At the PBEsol level, Ge2Pd6Si [P-6, no. 174] shows a density of states within about 0.2 eV of the Fermi level of 0.230 states/eV per atom.